Simulation summary

EuRhGa<sub>2</sub> (Cmcm) by r2SCAN -> density ρ 8.27 g/cm3, crystal binding energy relative to isolated atoms 4.03 eV per atom, density of states at the Fermi level 0.75 per eV per atom
Cu<sub>4</sub>S<sub>3</sub> (R-3m) by r2SCAN -> density ρ 5.01 g/cm3, energy relative to competing phases 71 meV/atom, crystal binding energy relative to isolated atoms 3.69 eV per atom, density of states at the Fermi level 0.64 per eV per atom
Na6LiS3Br (P63mc) by r2SCAN -> V/N 22.0 Å3/atom
Cs<sub>3</sub>NiO<sub>2</sub>(O<sub>2</sub>)<sub>2</sub> (C2/c) by r2SCAN+U -> V/N 22.7 Å3/atom
ScMgIn (P3m1), non-spin-polarized by r2SCAN -> heat of formation -0.34 eV per atom
La2YCrO6 (P21/c) by r2SCAN+U -> heat of formation -3.48 eV per atom
LiNiFeO<sub>3</sub> (Pm) by r2SCAN+U -> density ρ 5.21 g/cm3
TaRbS3 (#186) by r2SCAN -> V/N 26.9 Å3/atom
ordered ScSb<sub>0.5</sub>As<sub>0.5</sub> (R-3m) by r2SCAN+rVV10 -> V/N 22.6 Å3/atom
GdNbN<sub>2</sub> (R-3m) by r2SCAN -> bulk modulus B<sub>0</sub> 235 GPa
MgCdSiS<sub>4</sub> (I-4) by r2SCAN -> V/N 22.8 Å3/atom
CrTcI<sub>6</sub> (P4<sub>2</sub>/m) by r2SCAN+rVV10 -> calculated band gap E<sub>g</sub> 0.20 eV
AgAuTe (Pc) by r2SCAN+rVV10 -> V/N 24.5 Å3/atom
U4BC3 (C2/m) by r2SCAN -> energy relative to competing phases 11 meV/atom, density of states at the Fermi level 0.98 per eV per atom
neodymium orthoniobate (Cmc2<sub>1</sub>) by r2SCAN+rVV10 -> shear modulus G 64.1 GPa, elastic modulus 166 GPa
Rh<sub>3</sub>Tl<sub>2</sub>Pb (P6/mmm) by PBEsol -> density ρ 12.57 g/cm3, density of states at the Fermi level 0.51 per eV per atom
CsK<sub>2</sub>ScV<sub>2</sub>O<sub>8</sub> (P-3m1) by r2SCAN+rVV10 -> total magnetic moment per atom 0.00 μB per atom
LiScSe2 (Imma) by HSE06 -> calculated minimum vertical gap between the valence and conduction bands 1.17 eV
RbNaCrO<sub>4</sub> (P3) by r2SCAN -> shear modulus G 17.9 GPa, elastic modulus 46 GPa
Ac<sub>3</sub>BiSe<sub>3</sub> (R3c), start: r²SCAN by G0W0 from r2SCAN -> minimum direct gap from r²SCAN-based G₀W₀ 1.35 eV, difference between the direct and fundamental band gaps (G0W0 from r2SCAN) 0.00 eV
Li<sub>4</sub>CoSnO<sub>6</sub> (C2) by r2SCAN+U -> total magnetic moment per atom 0.00 μB per atom
MgNiCo3O8 (R-3m) by r2SCAN -> density ρ 4.91 g/cm3, crystal binding energy relative to isolated atoms 4.74 eV per atom, density of states at the Fermi level 0.119 per eV per atom
NiMnF<sub>4</sub> (Cmmm) by r2SCAN+U -> density ρ 4.33 g/cm3, energy relative to competing phases 6 meV/atom
Co<sub>2</sub>CrCl<sub>6</sub> (C2/m) by r2SCAN+U+rVV10 -> calculated band gap E<sub>g</sub> 1.17 eV